transition-state theory on optB88-vdW//r2SCAN+rVV10 (no better than guessing on published processes) predicts that the initial uptake of (cyclopentadienyl)tris(dimethylamido)hafnium after the inhibitor trimethoxy(propyl)silane (100 Pa; a full layer wherever it stays) on clean copper (111) versus OH-terminated amorphous HfO2 (6.7 OH/nm²) (precursor pressure of 10 Pa) (remark: r2SCAN+rVV10 missed its lab check on sticking probabilities; first steps on ideal surfaces, not a film's selectivity; one patch of a glass that a learned potential made; this approach missed its lab check on selectivity) has a log10 of the Cu(111)/HfO2 uptake rate ratio at 150 °C of 38.1.